DFT results

Ta5S8 [P63/mmc, No. 194] by DFT (r2SCAN) => root-mean-square Fermi velocity 1.86 10⁵ m/s, plasma frequency along a 1.37 eV, plasma frequency along b 1.37 eV, plasma frequency along c 1.19 eV
Cu4CaP2 [P42/mnm, No. 136] by DFT (r2SCAN) => root-mean-square Fermi velocity 5.52 10⁵ m/s, plasma frequency along a 2.45 eV, plasma frequency along b 2.45 eV, plasma frequency along c 3.93 eV
PtHg4 [Im-3m] by DFT (r2SCAN) => root-mean-square Fermi velocity 7.23 10⁵ m/s, plasma frequency along a 3.33 eV, plasma frequency along b 3.33 eV, plasma frequency along c 3.33 eV
Al4Ag [R-3m, No. 166] by DFT (r2SCAN) => root-mean-square Fermi velocity 11.75 10⁵ m/s, plasma frequency along a 8.20 eV, plasma frequency along b 8.20 eV, plasma frequency along c 8.48 eV
Ti3GeC2 [P63/mmc, No. 194] by DFT (r2SCAN) => root-mean-square Fermi velocity 5.20 10⁵ m/s, ratio of the middle to the lowest plasma frequency 1.1
SnCdCu4 [F-43m, No. 216] by DFT (r2SCAN) => root-mean-square Fermi velocity 9.09 10⁵ m/s, plasma frequency along a 5.47 eV, plasma frequency along b 5.47 eV, plasma frequency along c 5.47 eV
CdI2-type titanium ditelluride by DFT (r2SCAN) => root-mean-square Fermi velocity 4.51 10⁵ m/s, plasma frequency along a 3.37 eV, plasma frequency along b 3.37 eV, plasma frequency along c 1.99 eV
TiTaC2 [P63/mmc] by DFT (r2SCAN) => root-mean-square Fermi velocity 3.86 10⁵ m/s, plasma frequency along a 3.50 eV, plasma frequency along b 3.50 eV, plasma frequency along c 5.08 eV
LiGe [Cmcm, No. 63] by DFT (r2SCAN) => root-mean-square Fermi velocity 9.53 10⁵ m/s, plasma frequency along a 5.73 eV, plasma frequency along b 3.80 eV, plasma frequency along c 6.18 eV
WTa2B2 [P4/mbm, No. 127] by DFT (r2SCAN) => root-mean-square Fermi velocity 5.15 10⁵ m/s, plasma frequency along a 3.00 eV, plasma frequency along b 3.00 eV, plasma frequency along c 3.75 eV
Au4Cd3Zn [P-3m1] by DFT (r2SCAN) => root-mean-square Fermi velocity 10.98 10⁵ m/s, plasma frequency along a 7.61 eV, plasma frequency along b 7.61 eV, plasma frequency along c 6.20 eV
Ti6Si2B [P-62m] by DFT (r2SCAN) => root-mean-square Fermi velocity 3.18 10⁵ m/s, plasma frequency along a 1.86 eV, plasma frequency along b 1.86 eV, plasma frequency along c 4.47 eV
tetragonal tin monophosphide by DFT (r2SCAN) => root-mean-square Fermi velocity 13.90 10⁵ m/s, plasma frequency along a 8.85 eV, plasma frequency along b 8.85 eV, plasma frequency along c 2.88 eV
CuTi3 [Pm-3n, No. 223] by DFT (r2SCAN) => root-mean-square Fermi velocity 1.51 10⁵ m/s, plasma frequency along a 2.14 eV, plasma frequency along b 2.14 eV, plasma frequency along c 2.14 eV
Mg3AuGa3 [C2/m] by DFT (r2SCAN) => root-mean-square Fermi velocity 8.63 10⁵ m/s, plasma frequency along a 3.96 eV, plasma frequency along b 7.02 eV, plasma frequency along c 4.36 eV
Au4Pt2Ge [I4/mmm, No. 139] by DFT (r2SCAN) => root-mean-square Fermi velocity 7.77 10⁵ m/s, plasma frequency along a 5.86 eV, plasma frequency along b 5.86 eV, plasma frequency along c 7.12 eV
TiP-type hafnium phosphide [P63/mmc, No. 194] by DFT (r2SCAN) => root-mean-square Fermi velocity 5.23 10⁵ m/s, plasma frequency along a 3.65 eV, plasma frequency along b 3.65 eV, plasma frequency along c 2.49 eV
Cu5Si3 [P63/mcm, No. 193] by DFT (r2SCAN) => root-mean-square Fermi velocity 5.46 10⁵ m/s, plasma frequency along a 4.30 eV, plasma frequency along b 4.30 eV, plasma frequency along c 4.97 eV
Ru2CsP2 [I4/mmm, No. 139] by DFT (r2SCAN) => root-mean-square Fermi velocity 4.45 10⁵ m/s, plasma frequency along a 3.74 eV, plasma frequency along b 3.74 eV, plasma frequency along c 1.18 eV, ratio of the middle to the lowest plasma frequency 3.2
AlGe2 [Pmma, No. 51] by DFT (r2SCAN) => root-mean-square Fermi velocity 9.07 10⁵ m/s, plasma frequency along a 4.77 eV, plasma frequency along b 4.85 eV, plasma frequency along c 1.50 eV
BeCu3 [P4/mmm, No. 123] by DFT (r2SCAN) => root-mean-square Fermi velocity 10.25 10⁵ m/s, plasma frequency along a 8.45 eV, plasma frequency along b 8.45 eV, plasma frequency along c 8.48 eV
HfTaC2 [P4/mmm] by DFT (r2SCAN) => root-mean-square Fermi velocity 8.73 10⁵ m/s, plasma frequency along a 6.44 eV, plasma frequency along b 6.44 eV, plasma frequency along c 6.97 eV
Mo2As [P4/nmm, No. 129] by DFT (r2SCAN) => root-mean-square Fermi velocity 3.62 10⁵ m/s, plasma frequency along a 2.98 eV, plasma frequency along b 2.98 eV, plasma frequency along c 0.67 eV
η-Ta2N3 [Pnma] by DFT (r2SCAN) => root-mean-square Fermi velocity 3.18 10⁵ m/s, plasma frequency along a 2.51 eV, plasma frequency along b 3.37 eV, plasma frequency along c 1.78 eV
YRhGe [Pnma] by DFT (r2SCAN) => root-mean-square Fermi velocity 4.14 10⁵ m/s
AlTa5Ge2 [I4/mcm, No. 140] by DFT (r2SCAN) => root-mean-square Fermi velocity 4.55 10⁵ m/s, plasma frequency along a 2.30 eV, plasma frequency along b 2.30 eV, plasma frequency along c 2.51 eV
AlTaSi [Fdd2, No. 43] by DFT (r2SCAN) => root-mean-square Fermi velocity 6.26 10⁵ m/s, plasma frequency along a 4.36 eV, plasma frequency along b 4.37 eV, plasma frequency along c 4.50 eV
CdBiSr2O6 [P21/c, No. 14] by DFT (r2SCAN) => root-mean-square Fermi velocity 1.42 10⁵ m/s, plasma frequency along a 1.26 eV, plasma frequency along b 1.37 eV, plasma frequency along c 1.28 eV
Ta5CN4 [Amm2, No. 38] by DFT (r2SCAN) => root-mean-square Fermi velocity 3.32 10⁵ m/s, plasma frequency along a 2.49 eV, plasma frequency along b 3.36 eV, plasma frequency along c 4.15 eV
orthorhombic NbCaO3 by DFT (r2SCAN) => root-mean-square Fermi velocity 4.89 10⁵ m/s, plasma frequency along a 4.23 eV, plasma frequency along b 4.03 eV, plasma frequency along c 3.88 eV
Ta8BaO12 [R-3, No. 148] by DFT (r2SCAN) => root-mean-square Fermi velocity 2.47 10⁵ m/s, plasma frequency along a 1.75 eV, plasma frequency along b 1.75 eV, plasma frequency along c 2.40 eV
Ni2ZnGe [Fm-3m] by DFT (r2SCAN) => root-mean-square Fermi velocity 7.02 10⁵ m/s, plasma frequency along a 6.94 eV, plasma frequency along b 6.94 eV, plasma frequency along c 6.94 eV